| compound | symmetry | case | theory | remark | result |
|---|---|---|---|---|---|
| alpha-Al<sub>2</sub>O<sub>3</sub> | R-3c | sulfur–vacancy pair moving on the oxygen sublattice, path: the lowest for long-range travel, charge +2 | PBEsol | not checked against measurements | migration barrier 2.28 eV |
| bare GaN(11-20) surface | - | reaction Ge (adatom) + Ga (top layer) → Ge (top layer) + Ga (adatom) (incorporation of an adatom), 1.14 nm² cell | RPBE//r2SCAN+rVV10 | not checked against measurements | incorporation energy (negative if favourable) -0.52 eV |